* Hf5CrN6 in No. 10, neutral nitrogen interstitial, 24-atom supercell: r2SCAN (remark: doubtful: the result may have an error that comes from the set-up or the analysis) largest spin moment on one atom 2.118 μB
* ordered CdS0.875Se0.125 in No. 25, neutral cadmium interstitial, 32 atoms per supercell, pure elements as reference: MACE-MPA-0 (machine-learned potential) formation energy 1.99 eV
* Sr2Au2Al in No. 12, neutral vacancy on the aluminum sublattice, 30 atoms per supercell, pure elements as reference: PBEsol formation energy 0.97 eV
* (100)-oriented Zr2TiGa2 surface in No. 127, film thickness 3.5 Å: r2SCAN+SOC work function 3.93 eV